Calculated properties

InAlSc₂N₄ in Pmm2 by MACE-MPA-0+D3(BJ) (machine-learned potential) (remark: doubtful: the cell and its end members may not have kept one structure) → energy of mixing from ScInN2 and ScAlN2 in the Pmmn structure 42.90 meV/atom